We ran BEEF-vdW on SnInIr2 (P4/mmm) (remark: doubtful) and found that its mean Fermi velocity is 7.992 10⁵ m/s.